{"formula": "NaGaUO5", "sg": "C2/c", "xc": "r2SCAN shifted to the HSE06 gap", "refractive index at long wavelengths": 1.92, "electronic permittivity": 3.68, "refractive index at 589 nm": 1.97, "birefringence at long wavelengths": 0.034, "birefringence at 589 nm": 0.044, "Abbe number": 25}
{"formula": "Zn₂Rb₆O₅", "sg": "C2/m", "xc": "r2SCAN shifted to the HSE06 gap", "refractive index at long wavelengths": 1.74, "electronic permittivity": 3.02, "refractive index at 589 nm": 1.80, "birefringence at long wavelengths": 0.075, "birefringence at 589 nm": 0.112, "Abbe number": 14}
{"formula": "PbBaCl₄", "sg": "P4/mmm", "xc": "r2SCAN+rVV10 shifted to the HSE06 gap", "refractive index at long wavelengths": 1.89, "electronic permittivity": 3.58, "refractive index at 589 nm": 1.94, "birefringence at long wavelengths": 0.005, "birefringence at 589 nm": 0.006, "Abbe number": 28}
{"formula": "C₁₃H₂₁NO₃", "sg": "P2₁", "xc": "r2SCAN+rVV10 shifted to the HSE06 gap", "refractive index at long wavelengths": 1.58, "electronic permittivity": 2.50, "refractive index at 589 nm": 1.60, "birefringence at long wavelengths": 0.057, "birefringence at 589 nm": 0.061, "Abbe number": 63}
{"formula": "AmGeF₇", "sg": "P2₁", "xc": "r2SCAN shifted to the HSE06 gap", "refractive index at long wavelengths": 1.48, "electronic permittivity": 2.19, "refractive index at 589 nm": 1.49, "birefringence at long wavelengths": 0.021, "birefringence at 589 nm": 0.025, "Abbe number": 54}
{"formula": "ZnK₂RbH₅", "sg": "I4/mcm", "xc": "r2SCAN shifted to the HSE06 gap", "refractive index at long wavelengths": 1.68, "electronic permittivity": 2.82, "refractive index at 589 nm": 1.72, "birefringence at long wavelengths": 0.020, "birefringence at 589 nm": 0.022, "Abbe number": 24}
{"formula": "AlMgCe₃S₇", "sg": "P6₃", "xc": "r2SCAN shifted to the HSE06 gap", "refractive index at long wavelengths": 2.23, "electronic permittivity": 4.95, "refractive index at 589 nm": 2.29, "birefringence at long wavelengths": 0.032, "birefringence at 589 nm": 0.035, "Abbe number": 28}
{"formula": "Au(H₅O₂)(NO₃)₄·H₂O", "sg": "C2/c", "xc": "r2SCAN+rVV10 shifted to the HSE06 gap", "refractive index at long wavelengths": 1.76, "electronic permittivity": 3.11, "refractive index at 589 nm": 1.81, "birefringence at long wavelengths": 0.154, "birefringence at 589 nm": 0.183, "Abbe number": 19}